DFT results

| formula | symmetry | system | functional | remark | result |
|---|---|---|---|---|---|
| alpha-Al2O3 | R-3c | Cd on Al's site, net spin 2 μB at charge +1 and 1 μB at charge 0 | DD-r2SCAN | such values missed their lab check | vertical emission energy for radiative electron capture at charge state +1 7.43 eV; E_abs for electron photoemission to the conduction band from q = 0 (vertical) 9.46 eV; vertical emission energy for recombination of a valence band hole with the defect in charge state 0 0.69 eV; vertical photoionization energy for hole emission from charge state +1 2.72 eV |
| rutile-structured TiO2 | - | (101) film at +3% biaxial strain, space group P1, the ideal rutile cell's axes | PBEsol | the same calculation in PBEsol on the r2SCAN+rVV10 structure missed its lab check | optical dielectric constant ε_opt (E ∥ a) 6.53; high-frequency relative permittivity ε_∞ in the b direction 6.59; c-axis electronic dielectric constant 8.44 |
| a-InGaZnO4 (cooling rate 270 K/ps) | - | Ga atom (bonded to 4 O; 3.16 Å from the defect) at an O vacancy holding one H (charge +1; as H on metal; the missing O was bonded to 2 In and 1 Ga; nearest metals Ga at 1.9 Å, In at 2.3 Å, In at 2.6 Å, Zn at 2.8 Å and In at 3.1 Å) | r2SCAN | such values missed their lab check; a learned potential made the glass | C_Q(⁷¹Ga) 16.9 MHz; quadrupolar asymmetry parameter η_Q 0.70 |
| H2O2 adsorbed on OH-terminated amorphous SiO2 (4.1 OH nm⁻²) | - | undissociated, 0.69 molecules/nm² | RPBE-D3//r2SCAN+rVV10 | the same calculation in r2SCAN+rVV10 missed its lab check; one small patch, and a learned potential made the glass; the surface is metastable, as it has a lower form | E_ad (negative values indicate attraction to the surface) -0.67 eV |
| reaction Ru(EtCp)2(g) + [Al(CH3)2Cl]2(g) → RuAl(s) + Al(CH3)Cl2(g) + 2.12 cyclo[C(CHCH3)CHCHCHCH](g) + 7/10 H2(g) + 2.16 CH4(g) | - | - | optB88-vdW//rev-vdW-DF2 | this method missed its lab check, putting depositions too far uphill | electronic reaction energy ΔE_r 1.70 eV; thermodynamic driving force as ΔG of reaction at 200 °C, each gas at 1 bar -1.36 eV; thermodynamic driving force as ΔG of reaction at 300 °C, each gas at 1 bar -1.93 eV; thermodynamic driving force as ΔG of reaction at 400 °C, each gas at 1 bar -2.50 eV |
| gas-phase reaction Ir(Me-amd)(C2H4)2 → Ir(C2H4)2 + Me-amd | - | Me-amd: N,N'-dimethylacetamidinato | a collision-limit estimate on ωB97M-V//PBE0-D3(BJ) | not checked against measurements; unsure, as CCSD(T) disagrees | log10 of an upper bound on the high-pressure rate constant in s⁻¹ at 200 °C -15.8; log10 of an upper bound on the high-pressure rate constant in s⁻¹ at 300 °C -9.5; log10 of an upper bound on the high-pressure rate constant in s⁻¹ at 400 °C -5.1 |
| bare NiSi(010), in the setting Pnma, whose b is the shortest axis | - | surface Ni atom (bonded to 4 Si, and to Cl of the adsorbate; 0.1 Å above the adsorbate-free surface's top heavy atom) beside reacted SiCl4 (split into Cl3Si (on Ni and Si) and Cl (on Si)), coverage 0.89 per nm² | PBEsol ΔSCF on r2SCAN+rVV10 geometries | its lab check passed, but had no case like this; the thin slab distorts; the surface is metastable, as it has a lower form; other products may be lower | binding energy offset of the nickel 2p3/2 photoemission peak from the substrate's own peak -0.86 eV |
| a free-standing (-111) film of 8 cation layers cut from monoclinic (P21/c) Hf0.5Zr0.5O2 | - | Hf and Zr in alternate planes, in-plane lattice relaxed, with areas as cut, bare | r2SCAN+rVV10 | not checked against measurements | mean cation–anion bond length in cation layer 7 (numbered from the higher-vacuum-level side) 2.131 Å; mean cation–anion bond length in cation layer 8 (numbered from the higher-vacuum-level side) 2.110 Å |
| IrAl | Pm-3m | point defect Co_{Ir} | PBEsol + defect scattering theory | not checked against measurements; may not be converged with the cell's size; spin-orbit coupling would change it | specific residual resistivity (dilute limit) 4.58 μΩ cm per at.% |
| the aqueous cleavage of the Ge-Si bond of Ge(SiH3)(OH)2-SiH3 (a cluster model of SiGe) by HF2⁻ | - | 4 further explicit waters, etchant at 1 mol/L, direct path with no adduct | ωB97M-V/SMD//B3LYP-D4 | this method missed its lab check | ΔE_el(separated reactants → reactant complex) -56.2 kJ/mol; electronic energy of the first transition state relative to the separated reactants (Ge-F forms and Ge-Si breaks) 78.2 kJ/mol; electronic energy of the post-cleavage intermediate (new group on the central atom) minus the sum of the electronic energies of the isolated reactants 68.1 kJ/mol; E_el(TS2, 2 H transfers) − E_el(separated reactants) 81.8 kJ/mol; ΔE_elec of the product complex vs. separated reactants -85.0 kJ/mol |
| gaseous SiCl3(SH) | - | name: trichloro(sulfanyl)silane | PBE0-D3(BJ)//ωB97X-D3(BJ) | not checked against measurements | vertical ionization potential 10.28 eV; adiabatic ionisation potential (AIP) 9.88 eV; electron affinity (adiabatic) 0.76 eV; VDE of the anion 2.86 eV |
| P21/c monoclinic phase of ZrO2 with Gd dopants at 6.25% of cation sites and charge-neutralizing O vacancies at 1.56% of sites | - | in-plane cell vectors of the polar phase's (001) plane scaled by -1% biaxial strain, own orientation of lowest energy, one special quasi-random Zr30Gd2O63 cell | r2SCAN | not checked against measurements | energy relative to the polar orthorhombic Pca2_1 film -25.0 meV per formula unit |
| AlHBr2* → AlHBr* + Br* on W(110) | - | - | rev-vdW-DF2 | the saddle is mainly another motion than the bond's breaking | length of the breaking Al-Br bond in the transition state 2.50 Å; magnitude of the imaginary frequency at the transition state in the rigid-slab approximation 9 cm^-1; transition-state net Bader charge of the adsorbate -0.23 e; ZPE correction to the forward barrier -0.01 eV |
| wurtzite Al0.67Sc0.33N with Gd on 12.5% of the cation sites | - | stress-free, one quasi-random Al26Sc16Gd6N48 cell, uniform polarization reversal through the layered hexagonal structure | PBEsol | not checked against measurements | energy barrier for polarization reversal 78.3 meV per formula unit; E_reversed − E_initial (dopants fixed in place) 9.5 meV per formula unit |
| CH2 adsorbed on Ir(111) with a precoverage of 7.8 CO nm⁻² | - | slab cell with a surface area of 1.03 nm² | RPBE//rev-vdW-DF2 | the same calculation in rev-vdW-DF2 missed its lab check on clean surfaces; the layer rearranges into a higher form than its reference, and a lower one may exist | E_form using CH4 gas and H2 gas as references 1.82 eV |
| a free-standing (011) film of 8 cation layers cut from polar orthorhombic (Pca21) HfO2 | - | polar axis c, with 1 HCl taken up on each face per 37 Å² cell | r2SCAN+rVV10 | not checked against measurements; it may have no barrier to the lower form; only metastable | mean bond length ⟨d⟩ between OH and its 2 cation neighbours on the face with negative bound charge 2.17 Å; average QTAIM charge of OH with 2 cation neighbors at the surface with negative polarization charge -0.69 e |
| Pd2Si | P-62m | Si-rich by 0.2 at.% | RPBE + dilute-defect thermodynamics | the same calculation in r2SCAN missed its lab check on diffusion in compounds; may not be converged with the cell's size; the crystal distorts easily, so it may depend on the cell | Arrhenius activation energy of D_c for the Pd antisite-vacancy pair at 300 °C, including defect formation and migration 4.14 eV |
| m-ZrO2(-111) hydroxylated with 4.5 bridging OH nm⁻² | - | reaction O-H* + HfCp(NMe2)3 → O-Hf(C5H5)(NMe2)2* + HNMe2 (HfCp(NMe2)3 = (cyclopentadienyl)tris(dimethylamido)hafnium), 1.33 nm² supercell, gas pressure 10 Pa | transition-state theory on HSE06-D3(BJ)//r2SCAN+rVV10 | not checked against measurements; a lower, reacted state exists | E_a for desorption of the gaseous product (Arrhenius, 250 °C) 1.29 eV; lg(k_des/s⁻¹) for gaseous product desorption, T = 250 °C 5.4 |
| self-trapped holes (peroxide, charge state +2) in amorphous In-Ga-O (In:Ga = 1:2) | - | at most a few Å from an O site at E_VBM, starting coordination 3 × Ga (r = 1.84, 1.87, 1.89 Å), μ_e at the CBM, vs. the perfect film | HISS | a learned potential made the glass; not checked against measurements, and a related check on crystals missed; one site in one model | formation energy in charge state +2 4.86 eV |
| Al7BN8 | Cm | point defect Mg_{i}, atomically ordered alloy | HSE06 | a lower state may be missing; the carriers may be the host's own; a further charge may be stable; this method missed its lab check | q_max (stable charge states) 2 e |
| decomposition of chemisorbed or physisorbed CH3CCHCCH2 to surface-bound CH2CCHCCH2 and H on Al/Sc-terminated Al3Sc(111) | - | - | r2SCAN+rVV10//rev-vdW-DF2 | not checked against measurements | ΔE of reaction with adsorbates at infinite separation 0.20 eV |
| dissociative ionization of gas-phase HfF3 by electron impact to give HfF2⁺ + F + 2e⁻ | - | - | r2SCAN-D4//ωB97X-D3(BJ) | not checked against measurements | thermochemical threshold at 0 K 14.44 eV |
| the reaction CH2C(C)CH2O* → CH2C(C)CHO* + H* on Ru(10-15) | - | - | rev-vdW-DF2 | - | length of the breaking C-H bond in the transition state 1.45 Å; magnitude of the imaginary frequency at the transition state in the rigid-slab approximation 926 cm^-1; transition-state net Bader charge of the adsorbate -1.19 e; ZPE correction to the forward barrier -0.22 eV |
| gaseous Zr(SiCl3)Cl3 | - | name: trichloro(trichlorosilyl)zirconium | binary-encounter-Bethe (BEB) theory on Hartree-Fock orbitals with an ωB97M-V threshold | not checked against measurements; Hartree-Fock's electronic state may differ from DFT's | maximum total EI cross section 23.6 Å²; energy of the electron-impact ionisation cross-section maximum 72 eV |